DFT results

LDA on r2SCAN+rVV10 geometries predicts that a free-standing (111) film of 6 cation layers cut from polar orthorhombic (Pca21) ZrO2 (polar axis c, 1×2 cell, with 2 × (OH⁻ added on the positive face and H⁺ added on the negative face), doped with 2 Al for Zr and 1 O vacancy per 92 Å² cell, dopants in the outermost cation layer at the polarization's positive face) (remark: not checked against measurements; includes a lasting rearrangement of the host; sensitive to the arrangement of H) has a doping-induced shift of the vacuum level at the positive polar face relative to that at the negative polar face of 0.07 eV.
PBEsol on r2SCAN+rVV10 geometries gives a freestanding (111)-oriented HfO2 thin film 6 cation layers thick, cut from the ferroelectric orthorhombic Pca2_1 phase (polar c axis, 1×2 supercell, 2 OH⁻ adsorbed on the positive surface and as many H⁺ on the negative, 2 La substituting for Hf and 1 O vacancy, all per 90 Å² cell, dopants in the central layers) (remark: not checked against measurements; sensitive to the arrangement of H; its sign can depend on which middle layer the dopants took) a doping-induced shift of the vacuum level at the positive polar face relative to that at the negative polar face of -0.90 eV.
PBEsol on r2SCAN+rVV10 geometries gives a freestanding (001)-oriented ZrO2 thin film 6 cation layers thick, cut from the ferroelectric orthorhombic Pca2_1 phase (polar direction c, 1×2 lateral cell, positive face capped with 2 OH⁻ and negative face with 2 H⁺, 2 Y atoms on the Zr sublattice and 1 vacant O site per 53 Å² cell, dopants confined to the outermost cation layer of the positive-polarity face) (remark: not checked against measurements; includes a lasting rearrangement of the host; sensitive to the arrangement of H) a doping-induced shift of the vacuum level at the positive polar face relative to that at the negative polar face of 0.15 eV.
PBEsol on r2SCAN+rVV10 geometries gives a freestanding (111)-oriented Hf0.5Zr0.5O2 thin film 6 cation layers thick, cut from the ferroelectric orthorhombic Pca2_1 phase (polar axis c, Hf and Zr in alternate planes, with 1 × (OH⁻ added on the positive face and H⁺ added on the negative face), doped with 1 Ge for Hf per 45 Å² cell, dopants in the middle layers) (remark: not checked against measurements; sensitive to the arrangement of H; its sign can depend on which middle layer the dopants took) a doping-induced shift of the vacuum level at the positive polar face relative to that at the negative polar face of 0.26 eV.
r2SCAN on r2SCAN+rVV10 geometries predicts that an isolated slab with 6 metal-atom layers built from bulk P21/c Hf0.5Zr0.5O2 in the (-111) orientation (Hf and Zr in alternate planes, with 2 H2O taken up on each face, doped with 1 La for Hf and 1 interstitial H per 44 Å² cell, dopants in the second cation layer at the face with the higher vacuum level before doping) (remark: not checked against measurements; sensitive to the arrangement of H) has a vacuum-level offset relative to its undoped value (high-E_vac face minus low-E_vac face, labelled prior to doping) of 0.23 eV.
r2SCAN+rVV10 gives a freestanding (001)-oriented Hf0.5Zr0.5O2 thin film 6 cation layers thick, cut from the ferroelectric orthorhombic Pca2_1 phase (polarization parallel to c, Hf and Zr on alternate planes, 1×2 cell, 2 × (OH⁻ added at the polarization's positive face, H⁺ added at its negative face), 2 Sc substituting Hf and 1 O vacancy per 53 Å² cell, dopants in the outermost cation layer at the polarization's negative face) (remark: not checked against measurements; sensitive to the arrangement of H) a doping-induced shift of the vacuum level at the positive polar face relative to that at the negative polar face of 0.07 eV.